HfZr5In4 in P4/mmm by r²SCAN → formation energy per atom -0.35 eV atom⁻¹
Ti3Tc2Ag in P4/mmm by r²SCAN → formation energy per atom -0.40 eV atom⁻¹
Sr6IrBi2 in P-62m by r2SCAN+rVV10 → formation energy per atom -0.66 eV atom⁻¹
K3Pm2TbS6 in C2/m by r2SCAN+rVV10 → formation energy per atom -2.17 eV atom⁻¹
Gd2YIrAu2In3 in Amm2 by r²SCAN → formation energy per atom -0.83 eV atom⁻¹
Ti5NiRu4 in P4/mmm by r²SCAN → formation energy per atom -0.73 eV atom⁻¹
Sr3Ca4Sn3N2 in Cmmm by r²SCAN → formation energy per atom -0.86 eV atom⁻¹
BaPt3Al5 in Cmcm by r²SCAN → formation energy per atom -0.98 eV atom⁻¹
KLiRu2O8 in C2/m by r²SCAN → formation energy per atom -1.18 eV atom⁻¹
C13H21ClO4 in P-1 by r2SCAN+rVV10 → formation energy per atom -0.34 eV atom⁻¹
Pr2PtO4 in Cmce by r²SCAN → formation energy per atom -2.71 eV atom⁻¹
EuTaO4 in P2/c by r²SCAN → formation energy per atom -3.25 eV atom⁻¹
NiSiF6 in P-31c by r2SCAN+U → formation energy per atom -2.99 eV atom⁻¹
C5H12Br3Cu2N in P-1 by r2SCAN+rVV10 → formation energy per atom -0.27 eV atom⁻¹
Au4In2Bi3 in C2/m by r2SCAN+rVV10 → formation energy per atom -0.02 eV atom⁻¹
MgB2S4O16 in C2/c by r²SCAN → formation energy per atom -1.77 eV atom⁻¹
NaAgSnBr6 in P312 by r2SCAN+rVV10 → formation energy per atom -0.89 eV atom⁻¹
LiBaAcO3 in Cmcm by r²SCAN → formation energy per atom -2.85 eV atom⁻¹
Hf5TaC4 in C2/m by r²SCAN → formation energy per atom -0.82 eV atom⁻¹
CsNp2F8 in C2/m by r²SCAN → formation energy per atom -3.94 eV atom⁻¹
Rb3Ce3MgSe8 in R-3m by r2SCAN+rVV10 → formation energy per atom -1.75 eV atom⁻¹
K2MgFeCl6 in C2/m by r2SCAN+U → formation energy per atom -1.91 eV atom⁻¹
MnTaS4 in Pmn2_1 by r2SCAN+rVV10 → formation energy per atom -0.98 eV atom⁻¹
C15HF11N2O2 in Cmc21 by r2SCAN+rVV10 → formation energy per atom -0.76 eV atom⁻¹